DFT results

At the transition-state theory on optB88-vdW//r2SCAN+rVV10 (no better than guessing on published processes) level, the initial uptake of tetraisopropoxohafnium after the inhibitor acetic acid (100 Pa; a layer with a one-molecule gap in each cell wherever it stays) on bare W(110) versus amorphous SiO2 with 4.1 OH per nm² (precursor at 10 Pa) (remark: r2SCAN+rVV10 missed its lab check on sticking probabilities; first steps on ideal surfaces, not a film's selectivity; one patch of a glass that a learned potential made; the slab has a lower form; this approach missed its lab check on selectivity; uptake on SiO2 is rough; uptake on W(110) is rough) shows a log10 of the uptake rate on W(110) over that on SiO2 (150 °C) of -28.8.